Computed values

| compound | symmetry | theory | result |
|---|---|---|---|
| BiBa2 | I4/mmm, #139 | r2SCAN+rVV10 | width of the spectral range with hyperbolic behavior 0.22 eV; chroma C* 3; L* 69; redness (a*) -2; b* 1; minimum plasma frequency over polarization directions 0.53 eV |
| AcPt2 | Fd-3m | r2SCAN meta-GGA | width of the spectral range with hyperbolic behavior 0.00 eV; chroma C* 15; L* 78; redness (a*) 14; b* 4; minimum plasma frequency over polarization directions 2.85 eV |
| MgIn2 | I41/amd | r2SCAN meta-GGA | width of the spectral range with hyperbolic behavior 0.00 eV; chroma C* 0.00; L* 96; redness (a*) 0.00; b* 0.00; minimum plasma frequency over polarization directions 7.07 eV |
| C15b SnCu4Mg | - | r2SCAN meta-GGA | width of the spectral range with hyperbolic behavior 0.00 eV; chroma C* 5; L* 89; redness (a*) -1; b* 5; minimum plasma frequency over polarization directions 4.27 eV |
| Pd6SiP | Amm2, #38 | r2SCAN meta-GGA | width of the spectral range with hyperbolic behavior 0.00 eV; chroma C* 6; L* 79; redness (a*) 0.00; b* 6; minimum plasma frequency over polarization directions 3.62 eV |
| AlPd2Ge | Fm-3m, #225 | r2SCAN meta-GGA | width of the spectral range with hyperbolic behavior 0.00 eV; chroma C* 7; L* 83; redness (a*) -1; b* 7; minimum plasma frequency over polarization directions 6.33 eV |
| BaHg3Te | P4/nmm | r2SCAN meta-GGA | width of the spectral range with hyperbolic behavior 0.00 eV; chroma C* 4; L* 68; redness (a*) 2; b* -3; flat-surface absorptance averaged over the solar spectrum 63 % |
| CsCl-type InPd | - | r2SCAN meta-GGA | width of the spectral range with hyperbolic behavior 0.00 eV; chroma C* 1; L* 71; redness (a*) 1; b* 0.00; minimum plasma frequency over polarization directions 8.00 eV |
| Zn2Hg5Ca | Immm, #71 | r2SCAN meta-GGA | width of the spectral range with hyperbolic behavior 0.00 eV; chroma C* 1; L* 88; redness (a*) 1; b* 1; minimum plasma frequency over polarization directions 5.15 eV |
| In3Mg2Li | Pmma, #51 | r2SCAN meta-GGA | width of the spectral range with hyperbolic behavior 0.00 eV; chroma C* 1; L* 92; redness (a*) 1; b* 1; minimum plasma frequency over polarization directions 6.35 eV |
| RhSc2Br2 | P-3m1, #164 | r2SCAN+rVV10 | width of the spectral range with hyperbolic behavior 0.00 eV; chroma C* 4; L* 63; redness (a*) -3; b* 2; minimum plasma frequency over polarization directions 0.91 eV |
| PtHfSi | Pnma, #62 | r2SCAN meta-GGA | width of the spectral range with hyperbolic behavior 0.00 eV; chroma C* 6; L* 77; redness (a*) 1; b* 5; flat-surface absorptance averaged over the solar spectrum 49 % |